Calculated properties

| Compound | Space group | Method | Result |
|---|---|---|---|
| stannite-type CuMn2InSe4 | I-42m, no. 121 | DFT-LDA | harmonic average of the effective mass of holes over crystal directions 0.749 m₀; maximum site-projected spin moment 4.547 μ_B |
| MnTiCl6 | R-3, no. 148 | r2SCAN meta-GGA | strong-absorption edge at α = 10 × 10⁴ cm⁻¹ 1.650 eV; optical reflectance for 589 nm light 14.59 %; refractive index at 589 nm 2.175; imaginary refractive index (589 nm) 0.324; refractive index at 193 nm 1.715; imaginary refractive index (193 nm) 0.810 |